Simulation summary

- Ba2Bi2O5 [P2_1/c, monoclinic]: r2SCAN+rVV10 shear modulus 27 GPa, Young's modulus 69 GPa
- Zr2ZnSb3 [P-4m2, tetragonal]: Eliashberg theory (on r2SCAN's linear response, with PBEsol's spin-orbit correction) product of λ and the phonons' mean square energy in r2SCAN, with any correction for spin-orbit coupling 107 meV², logarithmic mean energy of the phonons that couple in r2SCAN, with any correction for spin-orbit coupling 12.8 meV
- PrAgAl2(01-15) surface [R-3m, rhombohedral]: r²SCAN surface energy 1.24 J/m²
- CsLiF2 [C2/c, monoclinic]: r2SCAN+rVV10 density 4.29 g/cm³, energy above competing phases -4 meV/atom, cohesive energy 4.11 eV/atom